Calculated properties

DFT-PBEsol predicts that Cu6TaVS8 (P-4m2) (remark: without LO-TO splitting) has a highest phonon wavenumber at q = 0 (without LO–TO splitting) of 454 cm⁻¹.
DFT-r2SCAN gives Y3PdAg2 (C2/m) a lattice constant a of 8.771 Å, a b lattice parameter of 5.056 Å, a lattice parameter c of 6.216 Å, a mass per unit volume of 7.096 g/cm³, an average nearest-neighbour interatomic distance of 3.074 Å and a mean Pd–neighbor distance (8 nearest neighbors) of 3.084 Å.